First-principles data

DFT (r2SCAN) predicts that H interstitial in an amorphous SiO2 stack sandwiched between TiN(001) electrodes, with 1.7 more O atoms per nm² (8.0 Å from the electrode's outer plane at interface 1, in the amorphous SiO2, 8.6×10¹³ per cm²) (remark: one site in one model; a lone defect's would differ; only one void was searched; not checked against measurements) has an E_f at the electrode's EF (H2 molecule reference) of 1.66 eV.